DFT results

Compound & Symmetry & System & Functional & Refractive index & Birefringence & lab value \\
\hline
rock-salt lithium chloride & Fm$\bar{3}$m & structure relaxed at the r²SCAN level & r2SCAN with independent particles and G0W0's gap, at 589 nm & 1.65 & 0.000 & refractive index 1.662 (NaCl type, at 589 nm, 291 K) \\